DFT results

MgNi2Al (space group Fm-3m, no. 225), (110)-oriented surface, 10.3 Å slab by HISS (remark: doubtful: it includes the strain energy of another functional's geometry) => surface energy 1.5 J/m²
ZrTiSi4 (space group P-1, no. 2), (010)-oriented surface, 15.1 Å slab by HSE06 (remark: doubtful: it includes the strain energy of another functional's geometry) => surface energy 1.8 J/m²
AlB2-type YB2, (10-11)-oriented surface, 20.5 Å slab by r2SCAN+D3(BJ) => surface energy 2.1 J/m²
Mg2SSe (space group I-42d), (110) surface, 10.2 Å film by r2SCAN => surface energy 0.6 J/m²
Pt2Sn5 (space group R-3m, no. 166), (10-11)-oriented surface, 11.7 Å slab by PBEsol => surface energy 0.6 J/m²
ReCr2O6 (space group P42/mnm, no. 136), (001)-oriented surface, 9.0 Å slab by PBEsol => surface energy 1.6 J/m²
Ga3BNAs3 (space group Cm, no. 8), (010)-oriented surface, 7.3 Å slab by r2SCAN+rVV10 (remark: doubtful: it includes the strain energy of another functional's geometry) => surface energy 0.5 J/m²
rhombohedral V2O3, (11-20)-oriented surface, 4.8 Å slab by PBEsol (remark: doubtful) => surface energy 1.5 J/m²